Calculated properties

We ran HSE06+D3(BJ) on an O vacancy in the near-interface region of amorphous HfO2 on a single WS2 layer (distance to interface 2 = 5.1 Å, in a-HfO2, Hf coordination number 3) (remark: one site in one model; this method missed its lab check) and found that its isotropic hyperfine coupling constant A_iso of the 177Hf nucleus with the most spin density, charge state +1 is 182.8 MHz.